Ti4AuGaC2 [P-6m2, hexagonal] by HISS → average volume per atom 13 Å3/atom
Ti3GaC [Cmcm] by PBEsol → Debye temperature ΘD from the average sound velocity 622.1 K
Co4CuAgAl4 [Pm, monoclinic] by PET-OMat-S (machine-learned potential) → isotropic aggregate VS 2.818 km/s, Debye temperature ΘD from the average sound velocity 399.4 K
La3RuSb [Pm-3m, cubic] by PBEsol → lowest optical-branch frequency at the BZ center (negative for an imaginary mode) 22.96 cm-1